DFT results

According to PBE, GeSiW (I4mm, no. 107) has an incompressibility of 194 GPa.
At the SevenNet-0 (machine-learned potential) level, MgPbB4C4 (P2/m) shows an incompressibility of 142 GPa.